Simulation summary

| Formula | Case | Method | Result |
|---|---|---|---|
| α-alumina | substitutional Hf impurity at the Al site adjacent to an Al-site vacancy, q = -3, S = 1/2, approximately C1 symmetry | DD-PBE0 on HSE06 geometries | total spin population on the Al atoms 0.04 electrons; total spin population on the Hf atoms 0.68 electrons; total spin population on the O atoms 0.29 electrons |
| 2H-aluminum nitride | substitutional B impurity at the Al site adjacent to a substitutional Sc impurity at the Al site, q = -1, S = 1/2, approximately C1 symmetry | r²SCAN on HSE06 geometries | total spin population on the Al atoms 0.34 electrons; total spin population on the B atoms 0.03 electrons; total spin population on the N atoms 0.30 electrons; total spin population on the Sc atoms 0.33 electrons |